Se_Br (site 2 of 3) in a sheet of AuAlClBr3 (1 in 18) was studied in HSEsol (remark: doubtful), where its IP equals 7.57 eV.
The (101) surface of LaZnPO [P4/nmm] (10.9 Å film) was studied in DFT-r2SCAN, where its IP equals 2.90 eV.
Within rev-vdW-DF2, an atomically thin sheet of rhombohedral InSbSeTe2 [R-3m] (1 layer) (remark: doubtful) is found to have an IP of 5.55 eV.
an orthorhombic In2S3(010) slab [Fddd] (8.0 Å film) was studied in HISS, where its IP equals 6.88 eV.
a cubic ThIrBi(110) slab [F-43m] (4.8 Å film) was studied in r²SCAN+SOC, where its IP equals 3.51 eV.
Within DFT (LDA), an atomically thin sheet of Sr2SeBr2 is found to have an IP of 6.85 eV.
In the lab, SnO (P4/nmm) shows an ionisation energy of 4.65 eV (film, p-type, measured in air, photoelectron spectroscopy in air). Within r²SCAN+D3(BJ)-ATM, the (010) surface of SnO [P212121] (10.9 Å film) is found to have an IP of 5.16 eV.
Within SG4, a monoclinic Bi2Te2Se(001) slab [P21/m] (11.9 Å film) is found to have an IP of 4.08 eV.